Crystal  Symmetry  Case  Method  Remark  Magnetization M [μ_B/atom]  experimental value
AgCuF₆  R-3  (10-10) face, 4.5 Å film  optPBE-vdW  -  0.00  -
Ag2Cr2SiS6  C2/m  -  HSE06  not the ground state  0.55  -
Ti7Co6  R-3m  (10-11) surface, 4.2 Å film  r2SCAN  doubtful  0.29  -
tetragonal Sr₂FeReO₆  -  (100) face, 8.3 Å film  PBEsol  doubtful  0.30  -
Rb₂TiF₅  Immm  (100) face, 10.0 Å film  optB88-vdW  -  0.12  -
Heusler HoCu₂In  -  -  HSE06  -  0.86  -
PbFCl-type NdSeF  -  -  TASK  -  1.00  -
MgMnGe  P4/nmm  (100) face, 7.7 Å film  r2SCAN  -  1.11  -
Co₂PdPtNi₅  Cm  -  BLYP  -  0.82  -
MnSn  P6/mmm  (10-10) surface, 12.3 Å film  HSE06  -  1.94  -
GdCuS₂  P2₁/c  (100) face, 12.5 Å film  HSE06  -  1.75  -
Ba2VO4  I4/mmm  (001) surface, 6.6 Å film  vdW-DF-cx  -  0.09  -
FePt₂  I4/mmm  (001) face, 22.6 Å film  HSE12s  -  1.31  -
MnPd₃Au₂Ni₆  Pmm2  -  BEEF-vdW  -  0.65  -
inverse Heusler Fe₂CoSi  F-43m  (110) face, 3.9 Å film  r2SCAN+rVV10  -  1.79  -
TaCo2Al5  I4/mmm  (100) surface, 3.9 Å film  r2SCAN  -  0.27  -
EuC₂  I4/mmm  (100) face, 3.8 Å film  HISS  -  2.33  -
Ir3Co2  R-3m  -  PBEsol  -  0.60  -
MnAl₃  Fmmm  -  optB86b-vdW  -  0.44  -
Mn2CoO6  C2/m  -  HSEsol  not the ground state  0.78  -
Co4PtNi  Pmm2  (110) surface, 8.2 Å film  PBEsol  -  1.33  -
MnNi₃  P6₃/mmc  -  HISS  -  1.53  MnNi3 (Cu3Au type, Pm-3m): saturation moment per atom = 1.1 μB (0 K, ordered)
FePd₂Cu  I4/mmm  (100) face, 3.9 Å film  TASK  -  1.03  -
Mg₆MnGa₂  -  thin (10-10)-oriented layer, about 14 Å thick (on the ordered crystal's own axes)  HSE12s  not the ground state  0.48  -
MnFe7Pd6Ni2  C2  -  r2SCAN  -  1.82  -
FePtMn₂Ni₄  Amm2  -  PBEsol  -  1.51  -
Cr₃GaC  Cmcm  (110) face, 5.4 Å film  PBEsol  doubtful  0.14  -
NaCoF₃  Pnma  -  HSE06  not the ground state  0.60  -
Fe5Co3NiPd  Cm  -  PBEsol  -  1.96  -
Ba₂PtNi  R3m  -  optPBE-vdW  -  0.01  -
Li₂TlMnBr₆  P-1  (100) face, 5.2 Å film  HSEsol  -  0.40  -
Rh₂CoAl₃  P4/mmm  (101) face, 11.1 Å film  r2SCAN  -  0.08  -